Simulation summary

| compound | symmetry | system | functional | remark | result |
|---|---|---|---|---|---|
| aqueous [FeF₃(H₂O)₃] complex | - | sextet state, octahedral geometry | B3LYP-D4/C-PCM with 12 explicit outer waters | - | average iron–fluorine bond length 1.915 Å; mean Fe–O(water) bond distance 2.110 Å; number of hydrogen bonds accepted from the solute by outer-shell water molecules 6; n_HB accepted from outer-shell waters 5 |
| the gas-phase ion-pair formation e⁻ + Ru(CO)2(CNMe) → Ru(CO)2⁺ + CNMe⁻ (as loosely held pieces) + e⁻ | - | CNMe: methyl isocyanide | CCSD(T)//ωB97X-D3(BJ) | not checked against measurements | thermochemical onset at 0 K 9.68 eV |
| an isolated pair of neutral Re and Hg atoms | - | lowest electronic state found, relative to the separate atoms | scalar-relativistic MP2 | not checked against measurements; lacks spin-orbit coupling, which matters here; less sure, as one determinant describes the pair poorly | interaction energy at a separation of 1.6 Å 28.16 eV; interaction energy at a separation of 1.8 Å 13.26 eV |
| hexagonal ruthenium | P6₃/mmc | F interstitial migration, along [001], the fastest diffusion direction, p(HF) = p(H₂) = 1 bar, assuming a dilute solution and no compound formation | r²SCAN + harmonic transition-state theory | not checked against measurements; reaching this path from the most stable site may cost more | log10 permeability in atoms/(m·s) at 100 °C -70.0; log10 permeability in atoms/(m·s) at 400 °C -31.1; log10 permeability in atoms/(m·s) at 800 °C -13.0 |